{"compound": "KZnHgAlS4", "space_group": "No. 5", "method": "r2SCAN+D3(BJ)+SOC", "remark": "doubtful: the cell and its end members may not have kept one structure", "mixing energy relative to KHg2AlS4 and KZn2AlS4 in the I222 structure [meV atom⁻¹]": 7.181}